Compound; Symmetry; Case; Theory; Remark; Result
Mn6V5Si; No. 65; -; PET-OMat-S (machine-learned potential); without LO-TO splitting; highest zone-center phonon frequency 368 cm-1
Pb2MgS2Se; No. 139; -; HSE06; -; "calculated widest gap near the Fermi level 1.598 eV; calculated gap between filled and empty levels 1.598 eV"
Sn3WS5Se3; No. 8; -; HSE06; -; density of states within about 0.4 eV of the Fermi level 0.327 states/eV per atom
Pd6CuAl2; Fmmm; (001) surface, 18.2 Å film; HSE06; -; density of states within about 0.2 eV of the Fermi level 0.216 states/eV per atom
Mo2NaK3O8; No. 164; neutral F_i, 42 atoms per supercell; LDA; -; "net spin moment of the cell 1 μB; largest spin moment on one atom 0.664 μB"
CuPdHf (110); No. 107; 9.5 Å thick film; BEEF-vdW; doubtful: it includes the strain energy of another functional's geometry; surface energy 1.62 J/m2
PdCoV6; No. 200; neutral Vac_Pd, 32 atoms per supercell; BLYP; -; density of states within about 0.4 eV of the Fermi level 1.259 states/eV per atom
ordered In0.8Ga0.2As (100); No. 82; 14.2 Å thick film; LDA; -; electron affinity 3.98 eV